First-principles data

- WC-type TaN, (11-20) facet, film thickness 10.3 Å: DFT-PBE γ_surf 3.10 J m⁻²
- VPBr (P3m1), 2D sheet, layer number N = 1: PBE+D3(BJ) density of electronic states g(E) within roughly 0.2 eV on either side of the Fermi level 0.853 states/eV per atom, spin polarization near EF 99.93 %, largest single-site spin moment (m_max) 1.001 μB